We ran PBEsol on HSE06 geometries on Al-site Tc in AlN (aluminum nitride) (charge +2, spin 1, about C3v symmetry, nucleus: N with 1 Tc at 1.89 Å and 3 Al at 1.95 to 1.97 Å, 1.89 Å from the atom with the most spin, mean of 3 alike) and found that its isotropic ¹⁴N hfcc is -1.11 MHz, its ¹⁴N anisotropic hyperfine constant b (A∥ = a + 2b) is -1.51 MHz, its C_Q(¹⁴N) is 1.04 MHz and its net spin within the atom's Voronoi cell is 0.105 electrons.
When a Sc–Li defect pair (Sc_Ga–Li_Ga) in GaN (gallium nitride) (charge -1, spin 1/2, about C1 symmetry, nucleus: N with 3 Ga at 1.94 to 1.95 Å and 1 Li at 2.36 Å, with the most spin) is calculated with r2SCAN on HSE06 geometries (remark: in a test radical the isotropic part was over 25% off the all-electron value), the isotropic ¹⁴N hfcc is 48.9 MHz and the ¹⁴N anisotropic hyperfine constant b (A∥ = a + 2b) is 33.2 MHz.